Calculated properties

Q: What does DFT (r2SCAN) give for the Rb$_2$P$_2$MnS$_6$ (010) surface (space group P2$_1$/c) (t$_{film}$ = 6.1 Å)?
A: The E$_{surf}$ is 0.14 J/m².

Q: What does DFT (PBEsol) give for the NiCo$_3$Rh$_2$ (11-20) surface (space group P3m1) (t$_{film}$ = 3.9 Å)?
A: The E$_{surf}$ is 2.75 J/m².